Calculated properties

Q: What does rev-vdW-DF2 give for atomic Cl on Si-terminated PtSi(011) (b < a < c setting) with 17.7 Pt per nm² preadsorbed (surface cell area 1.58 nm²)?
A: The shortest Cl–Pt bond length between adsorbate and surface is 2.35 Å.